DFT results

formula	symmetry	case	method	average volume per atom [Å³ per atom]
HfVO4 (hafnium vanadium oxide)	P4/mmm	-	PET-OMat-S (machine-learned potential)	10.1
gallium(III) antimonide	Pa-3	at 2 GPa	DFT (PBEsol)	25.1